Simulation summary

Compound; System; Theory; Remark; XPS chemical shift of As 3d5/2 from the substrate component [eV]
clean (110)-oriented GaAs surface; "surface As atom (bonded to 3 Ga, and to Hf of the adsorbate; 0.3 Å below the adsorbate-free surface's top heavy atom) beside the adsorbed product of the step HfCl4 → HfCl3* + Cl*, surface coverage 0.74 nm⁻²"; PBEsol ΔSCF on r2SCAN+rVV10 geometries; "its lab check passed, but had no case like this; the product may have lower forms"; 0.19